DFT results

r²SCAN gives Rh2AgSn2 (P4/mbm) a Fermi-level density of states g(E_F) in the presence of SOC of 0.31 per eV per atom.
r²SCAN predicts that HfAuZn2 (#63) has a Fermi-level density of states g(E_F) in the presence of SOC of 0.38 per eV per atom.
r2SCAN+rVV10 gives KSn2I8 (C2/m) a Fermi-level density of states g(E_F) in the presence of SOC of 0.42 per eV per atom.
r²SCAN predicts that MgAu5In2 (#139) has a Fermi-level density of states g(E_F) in the presence of SOC of 0.28 per eV per atom.
r2SCAN+rVV10 predicts that YbBi2O4 (#11) has a Fermi-level density of states g(E_F) in the presence of SOC of 0.73 per eV per atom.
r²SCAN gives SrPt4In6 (#121) a Fermi-level density of states g(E_F) in the presence of SOC of 0.40 per eV per atom.
r²SCAN predicts that CaIr2Al4 (#62) has a Fermi-level density of states g(E_F) in the presence of SOC of 0.48 per eV per atom and an E_coh (SOC) of 4.90 eV/atom.
r²SCAN gives CaHf4Rh5 (P4/mmm) a Fermi-level density of states g(E_F) in the presence of SOC of 0.62 per eV per atom and an E_coh (SOC) of 6.11 eV/atom.
r²SCAN gives SrMgPdSn2 (#119) a Fermi-level density of states g(E_F) in the presence of SOC of 0.39 per eV per atom.
r²SCAN gives Pa2NpO6 (#164) a Fermi-level density of states g(E_F) in the presence of SOC of 0.50 per eV per atom.
r²SCAN predicts that BaCaAu10 (Pmmm) has a Fermi-level density of states g(E_F) in the presence of SOC of 0.36 per eV per atom.
r²SCAN gives ScMg2Au3 (#164) a Fermi-level density of states g(E_F) in the presence of SOC of 0.40 per eV per atom.